First-principles data

[DFT (r2SCAN)] TiV2MoO6 in R3, #146 (remark: doubtful): lowest zone-center optical phonon frequency (negative if imaginary) = 113.0 cm⁻¹
[hybrid DFT (HSE06)] zinc blende gallium antimonide in F-43m, #216, at 1.5 gigapascals: cell volume per atom = 28 Å^3/atom